Calculated properties

We ran r2SCAN+rVV10 on monoclinic Bi2O8ScY in P2/c and found that its magnetic moment is 0.00 Bohr magnetons per atom. We ran r2SCAN on tetragonal GeLa4Se3 in I4/mmm and found that its magnetic moment is 0.00 Bohr magnetons per atom.